formula; system; theory; remark; minimum Ru(ads)-Ru(surf) bond distance [Å]; max. C-C bond length (adsorbate) [Å]; longest Ru–C bond in the adsorbed species [Å]
Ru(PhEt) adsorbed on Ru(10-15) precovered with 13.3 O per nm²; 1.35 nm² cell, PhEt: ethylbenzene; rev-vdW-DF2; the search may have missed a lower arrangement of the layer; 2.75; 1.53; 2.29